Simulation summary

dielectric-dependent r2SCAN hybrid on r2SCAN geometries predicts that interstitial Ag at the Lomer edge dislocation in Si (Fd-3m) (Burgers vector 1/2⟨110⟩, line along ⟨110⟩, glide plane (001), core structure: 5/7 ring, one defect per 15.4 Å of line) (remark: the same calculation in r2SCAN missed its lab check; the crystal between the cell's cores is strongly sheared) has a segregation energy to the dislocation for charge state +1, sign chosen so that positive means attraction of 1.28 eV.
r2SCAN meta-GGA gives N replacing C at a full screw dislocation in C1 Si1 (F-43m, cubic) (Burgers vector 1/2⟨110⟩, line along ⟨110⟩, core structure: glide set, reconstructed with a double period, one defect per 12.3 Å of line) (remark: this method missed its lab check in Si; for the charge and state that HSE06 prefers) a segregation energy to the dislocation with E_F at VBM + 0.28 eV, sign chosen so that positive means attraction of 0.36 eV and a segregation energy to the dislocation with E_F at VBM + 1.72 eV, sign chosen so that positive means attraction of 1.28 eV.
HSE06 on r2SCAN geometries gives Fe replacing Ga at a full screw dislocation in As1 Ga1 (F-43m, cubic) (Burgers vector 1/2⟨110⟩, line along ⟨110⟩, core structure: glide set, reconstructed with a double period, one defect per 16.0 Å of line) (remark: the same calculation in r2SCAN missed its lab check in Si) a segregation energy to the dislocation with E_F at VBM + 0.17 eV, sign chosen so that positive means attraction of 0.79 eV and a segregation energy to the dislocation with E_F at VBM + 1.16 eV, sign chosen so that positive means attraction of 0.49 eV.
HSE06 on r2SCAN geometries predicts that O on P's site at the In core of the perfect 60° dislocation in InP (F-43m) (Burgers vector 1/2⟨110⟩, line along ⟨110⟩, glide plane (111), core structure: glide set, with a 5/7 ring and a single period, one defect per 16.7 Å of line) (remark: the same calculation in r2SCAN missed its lab check in Si) has a segregation energy to the dislocation for charge state 0, sign chosen so that positive means attraction of 1.13 eV.